Computed values

## SnIn₂LaTe₄ [#10]
r²SCAN+rVV10 results
band centre from the Fermi level (filled shells, Te 5p): -2.63 eV

## NiCrY₂Si₂C [#8]
r²SCAN results
band centre from the Fermi level (filled shells, Si 3p): -3.21 eV
electrons per atom (filled shells, C 2p): 3.2
band centre from the Fermi level (filled shells, C 2p): -3.68 eV

## BiY₆As₃Se₂ [#12]
r²SCAN+rVV10 results
band centre from the Fermi level (filled shells, As 4s): -11.35 eV
electrons per atom (filled shells, As 4p): 4.0
band centre from the Fermi level (filled shells, As 4p): -3.28 eV
electrons per atom (filled shells, Se 4p): 4.7
band centre from the Fermi level (filled shells, Se 4p): -4.72 eV

## tin ditelluride [#186]
r²SCAN+rVV10 results
band centre from the Fermi level (filled shells, Te 5p): -2.32 eV

## AcY₂LaSe₄ [#10]
r²SCAN+rVV10 results
band centre from the Fermi level (filled shells, Ac 5f): -3.67 eV
electrons per atom (filled shells, Se 4p): 4.5
band centre from the Fermi level (filled shells, Se 4p): -4.87 eV

## Bi₂SnIn [#225]
r²SCAN+rVV10 results
band centre from the Fermi level (filled shells, Sn 5p): -3.13 eV
electrons per atom (filled shells, Bi 6s): 1.8
band centre from the Fermi level (filled shells, Bi 6s): -10.79 eV
electrons per atom (filled shells, Bi 6p): 3.0
band centre from the Fermi level (filled shells, Bi 6p): -2.85 eV